the first intermediate in the aqueous cleavage of the Si-O bond of Si(CH2OH)(OH)2-OSiH3 (a cluster model of a low-k film or a silane's monolayer) by HF with H3O⁺ (3 further explicit waters, etchant at 1 mol/L, its parts already together, associative path; at this point: adduct) was studied in B3LYP-D4/C-PCM, where its Si–O distance to the leaving group equals 1.821 Å, its interatomic distance between Si and F in the new bond equals 1.734 Å and its angle of the new bond relative to the bond to the leaving group equals 178 deg.
Within B3LYP-D4/C-PCM, the intermediate in the aqueous cleavage of the Si-O bond of Si(OH)3-OC2H5 (a cluster model of deposited SiO2) by OH⁻ (3 further explicit waters, etchant at 1 mol/L, associative path; at this point: adduct) is found to have a Si–O distance to the leaving group of 1.770 Å.
the third transition state in the aqueous cleavage of the Si-O bond of SiF3-OAl(OH)2(H2O) (a cluster model of a silicate of Al) by HF2⁻ (3 further explicit waters, etchant at 1 mol/L, associative path; at this point: Si-F forms and 2 H transfers) was studied in B3LYP-D4/C-PCM, where its Si–O distance to the leaving group equals 1.725 Å, its magnitude of the imaginary wavenumber equals 55 cm⁻¹, its Si···F distance for the bond being formed equals 2.782 Å and its angle θ between the incipient bond and the bond to the leaving group (LG) equals 76 deg.
Within ωB97X-D3(BJ), the product complex of the gas-phase ligand exchange Al(CH3CH(CH3)O)(CH3)2 + SiCl(CH3)3 → Al(CH3)2Cl + Si(CH3)3(OCH(CH3)2) (singlet) is found to have a separation of the silicon and oxygen atoms between which the reaction forms a bond of 1.73 Å and a Si-O Mayer bond order (bond formed by the reaction) of 0.83.
the protonolysis reaction Si(OCH₃)(OH)₃(g) + H₂O(g) → Si(OH)₄(g) + CH₃OH(g) was studied in ωB97X-D3(BJ), where its Si–O bond distance (reacting bond, first reactant) equals 1.63 Å, its Si–O Mayer bond order in the first reactant (reacting bond) equals 1.20, its Hirshfeld partial charge on the Si atom of the first reactant equals 0.56 e, its length of the hydrogen–oxygen bond that reacts in the second reactant equals 0.96 Å and its Mayer bond order in reactant 2 of the H–O bond involved in the reaction equals 1.00.
the second transition state in the aqueous cleavage of the Si-O bond of Si(CF3)(OH)2-OSiH3 (a cluster model of a low-k film or a silane's monolayer) by HF2⁻ (3 further explicit waters, etchant at 1 mol/L, associative path; at this point: H transfer) was studied in B3LYP-D4/C-PCM (remark: the vibrations don't confirm a saddle), where its Si–O distance to the leaving group equals 1.880 Å.
the first intermediate in the aqueous cleavage of the Si-O bond of SiF3-OTi(OH)3 (a cluster model of a silicate of Ti) by water (helped by H3PO4) (3 further explicit waters, etchant at 1 mol/L, associative path; at this point: adduct) was studied in B3LYP-D4/C-PCM, where its Si–O distance to the leaving group equals 1.627 Å.
the first transition state in the aqueous cleavage of the Si-O bond of Si(OH)F2-OH by HO2⁻ (keeping its O-O bond) (3 further explicit waters, etchant at 1 mol/L, associative path; at this point: Si-O forms) was studied in B3LYP-D4/C-PCM, where its Si–O distance to the leaving group equals 1.611 Å, its magnitude of the imaginary wavenumber equals 86 cm⁻¹, its Si···O distance for the bond being formed equals 2.782 Å and its angle θ between the incipient bond and the bond to the leaving group (LG) equals 74 deg.